Relaxed structures from a DFT study of these cases:
- the reaction Zn(py)* + pyridine(g) → Zn(py)2* (py = pyridine) at a top Zn atom (originally bonded to 4 Cl) on δ-ZnCl2(100)
- the reaction Zn(py)2* + 2 Cl* → Zn vacancy + ZnCl2(py)2(g) (py = pyridine) at a top Zn atom (originally bonded to 4 Cl) on δ-ZnCl2(100)
- the reaction Zn* + 2 Cl* → Zn vacancy + ZnCl2(g) at a top Zn atom (originally bonded to 4 Cl) on δ-ZnCl2(100)
- the reaction Zn* + 2 Cl* + 2 pyridine(g) → Zn vacancy + ZnCl2(py)2(g) (py = pyridine) at a top Zn atom (originally bonded to 4 Cl) on δ-ZnCl2(100)
- the vacancy left by removing a top Zn atom (originally bonded to 4 Cl) and 2 Cl on δ-ZnCl2(100)
- the etch reaction ZnCl2(s) + 2 pyridine(g) → ZnCl2(py)2(g) (py = pyridine) of bulk ZnCl2 (Pna21)
- a top Zn atom (originally bonded to 4 Cl) carrying 1 py (py = pyridine) on δ-ZnCl2(100)
- a top Zn atom (originally bonded to 4 Cl) carrying 2 py (py = pyridine) on δ-ZnCl2(100)

They can include metastable forms and reference structures, such as a clean host or a free molecule. Learned potentials proposed many of the starting structures, and made any amorphous part.

A slab (C10Cl48H10N2Zn24), relaxed in r2SCAN+rVV10 with the first 25 atoms held:
94
Lattice="14.2558 0 0 6.3256 12.7756 0 0 0 30" pbc="T T F"
Cl 6.195 4.799 6
Cl 2.006 2.344 6.452
Cl 12.91 4.214 7.251
Cl 17.442 6.959 7.283
Cl 15.6 10.086 7.442
Zn 5.166 5.854 7.519
Cl 10.482 6.869 7.508
Cl 8.412 10.094 7.647
Cl 7.174 0.684 7.755
Zn 14.795 3.113 7.762
Cl 14.066 0.387 8.644
Zn 17.054 8.763 8.643
Zn 15.07 12.024 8.582
Zn 12.102 5.801 8.713
Zn 9.831 8.683 8.748
Cl 10.554 0.621 8.873
Cl 4.771 3.65 9.021
Cl 8.427 3.988 9.052
Cl 6.236 7.026 9.148
Cl 18.858 10.069 9.106
Zn 7.963 11.846 9.054
Zn 6.776 2.445 9.185
Cl 13.71 7.322 9.242
Cl 11.514 10.148 9.256
Cl 3.399 0.429 9.473
Zn 18.559 12.2 9.751
Cl 15.345 3.542 9.913
Zn 3.098 2.539 10.228
Zn 7.908 5.886 10.192
Zn 13.256 9.247 10.39
Cl 11.476 4.518 10.476
Cl 16.647 7.622 10.589
Cl 14.751 10.997 10.581
Cl 9.359 7.568 10.696
Cl 6.258 1.261 11.068
Cl 7.75 10.749 11.057
Cl 18.722 12.493 12.003
Cl 7.049 5.197 12.189
Cl 5.538 8.48 12.218
Cl 9.382 2.335 12.263
Cl 14.437 5.814 12.31
Cl 3.454 2.991 12.453
Zn 12.349 4.971 12.512
Zn 17.587 8.139 12.569
Cl 12.933 9.22 12.631
Zn 7.382 1.429 13.039
Zn 8.64 11.406 13.036
Cl 16.432 9.86 13.48
Cl 10.771 11.946 13.566
Cl 1.019 0.396 13.71
Cl 12.633 3.052 13.667
Cl 10.974 6.358 13.662
Zn 18.001 11.42 13.892
Cl 14.212 12.359 14.049
Cl 3.317 6.423 14.069
Zn 10.548 2.289 14.173
Cl 8.515 9.427 14.202
Zn 2.458 2.088 14.282
Zn 7.61 4.71 14.349
Zn 15.426 5.73 14.341
Zn 6.445 8.529 14.273
Zn 12.394 7.965 14.421
Cl 6.294 2.858 14.508
Cl 11.115 0.376 15.298
Cl 5.212 10.236 15.273
Cl 15.539 3.745 15.392
Cl 9.453 3.881 15.469
Cl 6.794 6.589 15.455
Cl 14.19 7.16 15.615
Cl 11.396 9.257 15.943
Zn 10.953 11.81 15.887
Cl 3.597 1.333 16.066
H 7.929 11.937 16.164
H 13.444 10.358 16.688
N 12.684 12.269 16.867
C 13.666 11.363 17.019
H 5.803 1.471 17.077
C 8.226 11.461 17.09
C 6.604 0.762 17.233
N 9.538 11.268 17.276
C 14.9 11.689 17.548
H 15.656 10.919 17.632
C 7.82 1.164 17.755
H 6.237 11.245 17.826
C 8.826 0.225 17.918
H 7.969 2.206 18.004
C 7.286 11.082 18.033
H 9.793 0.514 18.31
C 9.955 10.699 18.416
H 11.023 10.551 18.514
C 7.718 10.498 19.213
C 9.078 10.307 19.41
H 7.004 10.194 19.97
H 9.462 9.855 20.314

A slab (C10Cl48H10N2Zn24), relaxed in r2SCAN+rVV10 with the first 25 atoms held:
94
Lattice="14.2558 0 0 6.3256 12.7756 0 0 0 30" pbc="T T F"
Cl 6.195 4.799 6
Cl 2.006 2.344 6.452
Cl 12.91 4.214 7.251
Cl 17.442 6.959 7.283
Cl 15.6 10.086 7.442
Zn 5.166 5.854 7.519
Cl 10.482 6.869 7.508
Cl 8.412 10.094 7.647
Cl 7.174 0.684 7.755
Zn 14.795 3.113 7.762
Cl 14.066 0.387 8.644
Zn 17.054 8.763 8.643
Zn 15.07 12.024 8.582
Zn 12.102 5.801 8.713
Zn 9.831 8.683 8.748
Cl 10.554 0.621 8.873
Cl 4.771 3.65 9.021
Cl 8.427 3.988 9.052
Cl 6.236 7.026 9.148
Cl 18.858 10.069 9.106
Zn 7.963 11.846 9.054
Zn 6.776 2.445 9.185
Cl 13.71 7.322 9.242
Cl 11.514 10.148 9.256
Cl 3.399 0.429 9.473
Zn 18.562 12.202 9.756
Cl 15.343 3.558 9.908
Zn 3.089 2.539 10.219
Zn 7.927 5.9 10.173
Zn 13.264 9.249 10.38
Cl 11.442 4.574 10.51
Cl 16.635 7.63 10.59
Cl 14.758 10.999 10.586
Cl 9.356 7.594 10.699
Cl 6.263 1.244 11.072
Cl 7.675 10.8 11.069
Cl 18.742 12.501 12.006
Cl 7.121 5.21 12.188
Cl 5.538 8.427 12.187
Cl 9.387 2.192 12.268
Cl 14.425 5.832 12.317
Cl 3.412 2.951 12.455
Zn 12.332 5.006 12.548
Zn 17.586 8.133 12.572
Cl 12.834 9.26 12.598
Zn 7.373 1.338 13.061
Zn 8.595 11.386 13.055
Cl 16.457 9.867 13.484
Cl 12.629 3.042 13.632
Cl 10.694 11.976 13.618
Cl 11.018 6.395 13.77
Cl 0.998 0.327 13.895
Zn 18.058 11.398 13.895
Cl 8.614 9.281 14.007
Cl 3.327 6.395 14.051
Zn 10.574 2.228 14.163
Zn 6.507 8.485 14.211
Cl 14.072 12.332 14.239
Zn 2.439 2.062 14.303
Zn 7.664 4.693 14.339
Zn 15.434 5.721 14.341
Cl 6.303 2.885 14.444
Zn 12.466 8.029 14.444
Cl 5.327 10.221 15.205
Cl 11.105 0.325 15.311
Cl 15.502 3.729 15.388
Cl 9.484 3.829 15.457
Cl 6.855 6.577 15.455
Cl 14.241 7.173 15.619
Cl 3.725 1.46 16.05
Cl 11.658 9.45 15.978
Zn 10.618 11.798 15.951
H 6.452 1.053 16.246
H 9.428 9.168 16.859
N 8.906 11.163 16.943
H 1.869 0.317 17.107
C 6.607 0.448 17.126
C 8.69 9.866 17.228
N 12.067 12.221 17.329
C 7.996 12.061 17.362
H 8.342 1.509 17.769
C 7.588 9.434 17.944
C 7.657 0.702 17.994
H 7.464 8.376 18.132
C 6.868 11.701 18.077
C 6.658 10.365 18.379
C 12.21 11.452 18.418
H 20.419 12.468 18.369
H 11.497 10.645 18.534
H 5.776 10.052 18.923
C 14.129 12.683 19.118
C 13.219 11.657 19.34
H 8.615 0.079 19.814
H 13.293 11.012 20.205

A slab (C10Cl48H10N2Zn24), relaxed in r2SCAN+rVV10 with the first 25 atoms held:
94
Lattice="14.2558 0 0 6.3256 12.7756 0 0 0 30" pbc="T T F"
Cl 6.195 4.799 6
Cl 2.006 2.344 6.452
Cl 12.91 4.214 7.251
Cl 17.442 6.959 7.283
Cl 15.6 10.086 7.442
Zn 5.166 5.854 7.519
Cl 10.482 6.869 7.508
Cl 8.412 10.094 7.647
Cl 7.174 0.684 7.755
Zn 14.795 3.113 7.762
Cl 14.066 0.387 8.644
Zn 17.054 8.763 8.643
Zn 15.07 12.024 8.582
Zn 12.102 5.801 8.713
Zn 9.831 8.683 8.748
Cl 10.554 0.621 8.873
Cl 4.771 3.65 9.021
Cl 8.427 3.988 9.052
Cl 6.236 7.026 9.148
Cl 18.858 10.069 9.106
Zn 7.963 11.846 9.054
Zn 6.776 2.445 9.185
Cl 13.71 7.322 9.242
Cl 11.514 10.148 9.256
Cl 3.399 0.429 9.473
Zn 18.577 12.204 9.755
Cl 15.343 3.522 9.898
Zn 7.941 5.915 10.144
Zn 3.103 2.529 10.237
Cl 11.542 4.422 10.44
Zn 13.195 9.211 10.488
Cl 16.61 7.694 10.634
Cl 14.679 11.004 10.597
Cl 9.362 7.594 10.696
Cl 7.532 10.776 11.02
Cl 6.285 1.251 11.053
Cl 18.727 12.565 12.014
Cl 7.134 5.185 12.158
Cl 9.388 2.2 12.307
Cl 14.575 5.63 12.327
Cl 5.479 8.456 12.276
Cl 3.392 3.069 12.421
Zn 12.458 4.886 12.46
Zn 17.51 8.153 12.652
Cl 12.988 9.049 12.754
Zn 7.267 1.729 13.003
Zn 8.465 11.439 12.982
Cl 10.437 12.485 13.024
Cl 10.948 6.228 13.46
Cl 16.438 9.973 13.529
Cl 12.691 3.031 13.776
Zn 18.114 11.449 13.905
Cl 0.96 0.325 14.026
Zn 2.912 1.564 14.139
Cl 8.618 9.453 14.081
Zn 10.598 2.338 14.203
Cl 3.263 6.499 14.198
Zn 7.661 4.906 14.343
Zn 6.527 8.655 14.257
Cl 13.719 12.608 14.267
Zn 15.522 5.355 14.381
Cl 6.18 3.101 14.462
Zn 12.303 7.726 14.553
Cl 10.911 0.341 15.289
Cl 5.288 10.315 15.303
Cl 1.797 3.427 15.386
Cl 9.417 3.911 15.44
Cl 6.849 6.706 15.485
Cl 14.068 6.621 15.629
H 14.491 10.848 16.019
Zn 6.183 0.307 16.128
Cl 4.026 0.944 16.205
Cl 11.268 8.753 16.152
C 13.957 10.631 16.936
N 12.922 11.432 17.232
N 7.171 1.655 17.318
H 8.836 0.435 17.366
H 5.604 2.993 17.353
H 15.161 8.949 17.459
C 8.421 1.374 17.711
C 6.614 2.813 17.701
C 14.328 9.574 17.748
C 12.202 11.18 18.333
C 9.16 2.237 18.5
C 7.291 3.728 18.488
H 11.356 11.834 18.512
H 10.172 1.974 18.776
H 6.809 4.658 18.758
C 8.585 3.436 18.895
C 13.593 9.326 18.897
C 12.508 10.139 19.19
H 9.142 4.14 19.501
H 13.848 8.494 19.541
H 11.891 9.966 20.062

A slab (C10Cl48H10N2Zn24), relaxed in r2SCAN+rVV10 with the first 25 atoms held:
94
Lattice="14.2558 0 0 6.3256 12.7756 0 0 0 30" pbc="T T F"
Cl 6.195 4.799 6
Cl 2.006 2.344 6.452
Cl 12.91 4.214 7.251
Cl 17.442 6.959 7.283
Cl 15.6 10.086 7.442
Zn 5.166 5.854 7.519
Cl 10.482 6.869 7.508
Cl 8.412 10.094 7.647
Cl 7.174 0.684 7.755
Zn 14.795 3.113 7.762
Cl 14.066 0.387 8.644
Zn 17.054 8.763 8.643
Zn 15.07 12.024 8.582
Zn 12.102 5.801 8.713
Zn 9.831 8.683 8.748
Cl 10.554 0.621 8.873
Cl 4.771 3.65 9.021
Cl 8.427 3.988 9.052
Cl 6.236 7.026 9.148
Cl 18.858 10.069 9.106
Zn 7.963 11.846 9.054
Zn 6.776 2.445 9.185
Cl 13.71 7.322 9.242
Cl 11.514 10.148 9.256
Cl 3.399 0.429 9.473
Zn 18.583 12.214 9.766
Cl 15.389 3.572 9.909
Zn 7.904 5.889 10.189
Zn 3.115 2.528 10.268
Zn 13.228 9.24 10.42
Cl 11.556 4.581 10.564
Cl 16.596 7.661 10.605
Cl 14.616 11.088 10.571
Cl 9.349 7.573 10.691
Cl 7.414 10.597 10.892
Cl 6.325 1.306 11.113
Cl 12.67 0.034 11.932
Cl 7.182 5.042 12.201
Cl 5.479 8.201 12.23
Cl 9.478 2.097 12.352
Cl 3.44 2.731 12.526
Cl 14.647 5.737 12.522
Cl 10.632 11.726 12.496
Zn 12.492 5.126 12.573
Zn 17.485 8.238 12.593
Cl 13.418 9.008 12.681
Zn 8.515 10.99 12.814
Zn 7.388 1.56 13.094
Cl 16.694 10.32 13.058
Cl 11.022 6.544 13.584
Zn 3.462 0.772 13.671
Cl 1.28 0.035 13.849
Cl 12.746 3.215 13.805
Zn 18.383 11.633 13.777
Cl 8.565 9.074 14.007
Cl 13.874 12.28 14.051
Zn 10.7 2.42 14.212
Zn 6.415 8.427 14.247
Zn 7.629 4.778 14.415
Cl 17.29 7.004 14.463
Zn 12.364 8.147 14.508
Cl 6.399 2.855 14.672
Zn 15.364 5.67 14.707
Cl 5.362 10.28 15.178
Cl 11.158 0.414 15.26
Cl 9.559 4.033 15.423
H 15.533 10.732 15.383
Cl 6.671 6.532 15.53
Cl 4.297 0.376 15.72
Cl 11.384 9.809 15.684
Cl 15.89 3.868 15.757
Cl 13.844 7.048 15.839
Zn 12.686 11.82 15.976
C 15.338 10.29 16.352
H 17.225 9.297 16.487
H 8.866 0.239 16.692
N 14.143 10.554 16.893
C 16.279 9.487 16.976
C 8.238 0.834 17.343
N 6.935 0.521 17.366
H 9.826 2.094 18.009
H 5.071 0.972 18.125
C 6.118 1.239 18.148
C 8.77 1.873 18.083
C 13.844 10.008 18.079
C 15.969 8.932 18.207
H 12.857 10.227 18.473
H 16.678 8.29 18.715
C 14.725 9.196 18.767
C 6.575 2.291 18.924
C 7.922 2.62 18.887
H 5.874 2.846 19.533
H 8.304 3.45 19.469
H 14.434 8.771 19.718

A slab (C10Cl48H10N2Zn24), relaxed in r2SCAN+rVV10 with the first 25 atoms held:
94
Lattice="14.2558 0 0 6.3256 12.7756 0 0 0 30" pbc="T T F"
Cl 6.195 4.799 6
Cl 2.006 2.344 6.452
Cl 12.91 4.214 7.251
Cl 17.442 6.959 7.283
Cl 15.6 10.086 7.442
Zn 5.166 5.854 7.519
Cl 10.482 6.869 7.508
Cl 8.412 10.094 7.647
Cl 7.174 0.684 7.755
Zn 14.795 3.113 7.762
Cl 14.066 0.387 8.644
Zn 17.054 8.763 8.643
Zn 15.07 12.024 8.582
Zn 12.102 5.801 8.713
Zn 9.831 8.683 8.748
Cl 10.554 0.621 8.873
Cl 4.771 3.65 9.021
Cl 8.427 3.988 9.052
Cl 6.236 7.026 9.148
Cl 18.858 10.069 9.106
Zn 7.963 11.846 9.054
Zn 6.776 2.445 9.185
Cl 13.71 7.322 9.242
Cl 11.514 10.148 9.256
Cl 3.399 0.429 9.473
Zn 18.56 12.198 9.77
Cl 15.339 3.542 9.92
Zn 3.085 2.549 10.211
Zn 7.762 5.785 10.3
Zn 13.251 9.225 10.404
Cl 11.542 4.553 10.49
Cl 16.635 7.696 10.638
Cl 14.736 10.984 10.591
Cl 9.297 7.447 10.704
Cl 7.91 10.679 11.017
Cl 6.606 1.355 11.181
Cl 6.153 5.245 11.877
Cl 18.992 12.268 12.002
Cl 5.617 8.611 12.181
Cl 14.416 5.795 12.325
Cl 3.559 2.942 12.423
Zn 12.342 4.884 12.61
Zn 17.686 8.163 12.578
Cl 12.824 9.163 12.631
Cl 9.124 4.061 12.658
Zn 7.924 2.092 12.851
Zn 8.813 11.419 12.944
Cl 9.515 0.601 13.315
Cl 12.591 2.744 13.276
Cl 10.922 12.057 13.461
Cl 16.625 9.935 13.562
Cl 1.157 0.366 13.651
Zn 7.253 4.814 13.809
Cl 3.413 6.385 13.999
Zn 18.425 11.258 13.995
Cl 11.219 6.187 14.077
Cl 8.738 9.46 14.141
Zn 2.463 2.153 14.244
Zn 6.697 8.493 14.154
Zn 15.493 5.778 14.306
Zn 10.927 1.948 14.628
Cl 6.6 2.779 14.592
Zn 12.534 7.96 14.557
Cl 7.115 6.526 15.238
H 13.626 11.053 15.174
Cl 15.414 3.741 15.273
Cl 5.392 9.858 15.417
Cl 12.081 0.128 15.564
Cl 14.491 7.35 15.596
Zn 10.902 11.99 15.765
Cl 3.712 1.525 16.002
Cl 11.612 9.374 16.003
H 15.92 11.478 16.004
C 13.811 11.777 15.958
Cl 10.014 3.203 16.126
H 7.933 12.172 16.071
C 15.088 12.019 16.429
N 12.739 12.418 16.448
C 8.23 11.691 16.994
N 9.535 11.422 17.144
C 8.946 0.197 17.418
C 6.591 0.565 17.409
H 5.7 1.078 17.75
H 9.94 0.43 17.777
H 6.255 11.609 17.788
C 7.838 0.87 17.914
C 7.296 11.382 17.967
H 11.009 10.621 18.346
C 9.95 10.837 18.278
H 7.939 1.642 18.664
C 7.727 10.783 19.141
C 9.078 10.508 19.298
H 7.02 10.531 19.921
H 9.46 10.039 20.195

A slab (C10Cl48H10N2Zn24), relaxed in r2SCAN+rVV10 with the first 25 atoms held:
94
Lattice="14.2558 0 0 6.3256 12.7756 0 0 0 30" pbc="T T F"
Cl 6.195 4.799 6
Cl 2.006 2.344 6.452
Cl 12.91 4.214 7.251
Cl 17.442 6.959 7.283
Cl 15.6 10.086 7.442
Zn 5.166 5.854 7.519
Cl 10.482 6.869 7.508
Cl 8.412 10.094 7.647
Cl 7.174 0.684 7.755
Zn 14.795 3.113 7.762
Cl 14.066 0.387 8.644
Zn 17.054 8.763 8.643
Zn 15.07 12.024 8.582
Zn 12.102 5.801 8.713
Zn 9.831 8.683 8.748
Cl 10.554 0.621 8.873
Cl 4.771 3.65 9.021
Cl 8.427 3.988 9.052
Cl 6.236 7.026 9.148
Cl 18.858 10.069 9.106
Zn 7.963 11.846 9.054
Zn 6.776 2.445 9.185
Cl 13.71 7.322 9.242
Cl 11.514 10.148 9.256
Cl 3.399 0.429 9.473
Zn 18.56 12.198 9.77
Cl 15.339 3.542 9.92
Zn 3.085 2.549 10.211
Zn 7.762 5.785 10.3
Zn 13.252 9.225 10.404
Cl 11.542 4.555 10.491
Cl 16.636 7.696 10.638
Cl 14.736 10.983 10.592
Cl 9.296 7.447 10.704
Cl 7.911 10.68 11.017
Cl 6.607 1.356 11.182
Cl 6.153 5.246 11.878
Cl 18.994 12.269 12.001
Cl 5.619 8.611 12.18
Cl 14.415 5.798 12.324
Cl 3.558 2.943 12.424
Zn 12.343 4.885 12.611
Zn 17.687 8.164 12.577
Cl 12.805 9.161 12.626
Cl 9.124 4.065 12.66
Zn 7.925 2.095 12.851
Zn 8.814 11.42 12.944
Cl 9.518 0.604 13.309
Cl 12.592 2.744 13.274
Cl 10.922 12.062 13.463
Cl 16.626 9.936 13.56
Cl 1.157 0.367 13.65
Zn 7.253 4.816 13.811
Cl 3.415 6.385 13.998
Zn 18.426 11.258 13.993
Cl 11.224 6.184 14.085
Cl 8.74 9.461 14.14
Zn 2.462 2.155 14.244
Zn 6.699 8.494 14.152
Zn 15.495 5.78 14.305
Zn 10.929 1.949 14.626
Cl 6.601 2.779 14.593
Zn 12.536 7.962 14.559
Cl 7.115 6.528 15.24
H 13.622 11.07 15.165
Cl 15.412 3.744 15.272
Cl 5.392 9.858 15.415
Cl 12.081 0.128 15.562
Cl 14.496 7.356 15.592
Zn 10.898 11.996 15.767
Cl 3.709 1.53 16.005
Cl 11.616 9.377 16.003
H 15.917 11.496 15.993
C 13.806 11.788 15.954
Cl 10.013 3.2 16.125
H 7.931 12.177 16.073
C 15.083 12.031 16.423
N 12.734 12.422 16.451
C 8.226 11.692 16.994
N 9.531 11.422 17.144
C 8.941 0.202 17.419
C 6.585 0.563 17.419
H 9.935 0.435 17.777
H 5.693 1.07 17.766
H 6.25 11.603 17.784
C 7.832 0.868 17.923
C 7.291 11.376 17.964
H 11.004 10.617 18.346
C 9.945 10.832 18.276
H 7.933 1.634 18.68
C 7.72 10.772 19.135
C 9.072 10.498 19.293
H 7.012 10.515 19.912
H 9.454 10.025 20.187

A slab (C10Cl48H10N2Zn24), relaxed in r2SCAN+rVV10 with the first 25 atoms held:
94
Lattice="14.2558 0 0 6.3256 12.7756 0 0 0 30" pbc="T T F"
Cl 6.195 4.799 6
Cl 2.006 2.344 6.452
Cl 12.91 4.214 7.251
Cl 17.442 6.959 7.283
Cl 15.6 10.086 7.442
Zn 5.166 5.854 7.519
Cl 10.482 6.869 7.508
Cl 8.412 10.094 7.647
Cl 7.174 0.684 7.755
Zn 14.795 3.113 7.762
Cl 14.066 0.387 8.644
Zn 17.054 8.763 8.643
Zn 15.07 12.024 8.582
Zn 12.102 5.801 8.713
Zn 9.831 8.683 8.748
Cl 10.554 0.621 8.873
Cl 4.771 3.65 9.021
Cl 8.427 3.988 9.052
Cl 6.236 7.026 9.148
Cl 18.858 10.069 9.106
Zn 7.963 11.846 9.054
Zn 6.776 2.445 9.185
Cl 13.71 7.322 9.242
Cl 11.514 10.148 9.256
Cl 3.399 0.429 9.473
Zn 18.56 12.198 9.77
Cl 15.339 3.543 9.92
Zn 3.085 2.549 10.211
Zn 7.763 5.785 10.299
Zn 13.251 9.224 10.404
Cl 11.543 4.554 10.491
Cl 16.637 7.696 10.638
Cl 14.736 10.984 10.591
Cl 9.297 7.447 10.704
Cl 7.912 10.681 11.018
Cl 6.607 1.355 11.181
Cl 6.157 5.244 11.879
Cl 18.997 12.273 12
Cl 5.622 8.61 12.18
Cl 14.417 5.795 12.324
Cl 3.555 2.939 12.425
Zn 12.343 4.885 12.612
Zn 17.69 8.162 12.576
Cl 12.814 9.159 12.628
Cl 9.127 4.062 12.662
Zn 7.925 2.094 12.85
Zn 8.817 11.417 12.945
Cl 9.517 0.602 13.31
Cl 12.592 2.745 13.276
Cl 10.926 12.063 13.458
Cl 16.631 9.935 13.56
Cl 1.158 0.356 13.665
Zn 7.258 4.816 13.813
Cl 3.417 6.383 13.997
Zn 18.43 11.261 13.991
Cl 11.224 6.185 14.084
Cl 8.749 9.456 14.137
Zn 2.459 2.151 14.246
Zn 6.705 8.494 14.151
Zn 15.497 5.777 14.303
Zn 10.928 1.947 14.627
Cl 6.6 2.78 14.592
Zn 12.54 7.961 14.561
Cl 7.116 6.528 15.241
H 13.633 11.072 15.159
Cl 15.411 3.742 15.273
Cl 5.4 9.861 15.412
Cl 12.083 0.128 15.562
Cl 14.5 7.353 15.593
Zn 10.91 12.009 15.761
Cl 3.709 1.531 16.007
Cl 11.625 9.379 16.004
H 15.926 11.482 15.999
C 13.818 11.788 15.95
Cl 10.011 3.198 16.126
H 7.935 12.114 16.079
C 15.094 12.022 16.426
N 12.747 12.429 16.442
C 8.251 11.651 17.005
N 9.564 11.425 17.151
C 8.953 0.19 17.425
C 6.599 0.568 17.412
H 9.947 0.415 17.789
H 5.709 1.081 17.754
H 6.282 11.507 17.808
C 7.846 0.863 17.924
C 7.332 11.317 17.984
C 10.004 10.865 18.289
H 11.069 10.686 18.355
H 7.948 1.627 18.682
C 7.787 10.742 19.161
C 9.148 10.516 19.316
H 7.091 10.472 19.946
H 9.549 10.069 20.215

A slab (C10Cl48H10N2Zn24), relaxed in r2SCAN+rVV10 with the first 25 atoms held:
94
Lattice="14.2558 0 0 6.3256 12.7756 0 0 0 30" pbc="T T F"
Cl 6.195 4.799 6
Cl 2.006 2.344 6.452
Cl 12.91 4.214 7.251
Cl 17.442 6.959 7.283
Cl 15.6 10.086 7.442
Zn 5.166 5.854 7.519
Cl 10.482 6.869 7.508
Cl 8.412 10.094 7.647
Cl 7.174 0.684 7.755
Zn 14.795 3.113 7.762
Cl 14.066 0.387 8.644
Zn 17.054 8.763 8.643
Zn 15.07 12.024 8.582
Zn 12.102 5.801 8.713
Zn 9.831 8.683 8.748
Cl 10.554 0.621 8.873
Cl 4.771 3.65 9.021
Cl 8.427 3.988 9.052
Cl 6.236 7.026 9.148
Cl 18.858 10.069 9.106
Zn 7.963 11.846 9.054
Zn 6.776 2.445 9.185
Cl 13.71 7.322 9.242
Cl 11.514 10.148 9.256
Cl 3.399 0.429 9.473
Cl 15.564 3.998 9.657
Zn 18.579 12.21 9.787
Zn 2.982 2.556 10.228
Zn 7.895 5.887 10.183
Zn 13.261 9.251 10.384
Cl 11.48 4.43 10.456
Cl 14.687 11.033 10.605
Cl 9.328 7.585 10.7
Cl 16.643 7.701 10.669
Cl 6.197 1.226 11.073
Cl 7.585 10.812 11.08
Cl 1.025 1.468 11.88
Cl 18.579 12.608 11.987
Cl 3.74 3.609 12.177
Cl 7.257 4.948 12.195
Cl 14.463 5.517 12.326
Cl 5.668 8.26 12.35
Cl 9.279 1.891 12.489
Zn 12.331 4.756 12.51
Zn 17.676 8.245 12.603
Cl 13.395 8.873 12.676
Zn 7.881 11.947 13.034
Zn 7.117 1.473 13.1
Zn 2.459 2.262 13.428
Cl 16.785 10.148 13.415
Cl 10.917 6.244 13.55
Cl 3.493 0.25 13.81
Cl 12.56 2.962 13.864
Cl 13.422 12.113 13.987
Cl 8.486 9.797 14.161
Zn 18.544 11.51 14.169
Zn 15.466 5.506 14.334
Cl 17.404 6.661 14.288
Zn 12.457 7.674 14.331
Zn 10.52 2.111 14.355
Zn 7.677 4.688 14.403
Zn 6.62 8.579 14.391
Cl 6.214 2.868 14.648
Cl 6.344 12.544 14.645
Cl 15.928 3.442 15.213
H 14.716 9.573 15.389
Cl 10.833 0.172 15.487
Cl 7.097 6.586 15.506
Cl 9.431 3.764 15.562
Cl 5.063 9.661 15.646
Cl 13.965 6.59 15.697
Cl 11.561 9.188 15.791
Zn 12.53 11.269 15.879
H 16.82 8.829 16.444
C 15.019 9.966 16.352
H 9.714 10.865 16.61
N 11.134 12.358 16.787
H 6.077 1.209 16.945
C 16.199 9.559 16.944
N 14.207 10.87 16.916
C 9.88 11.892 16.908
C 5.06 0.867 17.09
C 8.84 12.692 17.344
H 7.841 12.281 17.394
C 4.07 1.726 17.524
C 2.773 1.244 17.653
H 4.312 2.761 17.725
H 1.973 1.902 17.965
C 14.557 11.418 18.089
C 16.567 10.132 18.152
H 13.869 12.143 18.508
H 17.499 9.85 18.627
C 15.732 11.079 18.732
H 15.984 11.555 19.67
